DFT results

According to the study of a defect (r2SCAN+rVV10, against HSE06's band edges, with one trapped carrier's self-interaction removed), an As substitutional on Se (As_{Se}) in Sr3PbSe4 [Cmmm, no. 65] has a defect's formation energy in mid-gap, under the growth that favours it of 0.75 eV.